First-principles data

## sodium strontium lead chloride (Na2SrPbCl6) in R3
r2SCAN results
average volume per atom: 29 Å^3/atom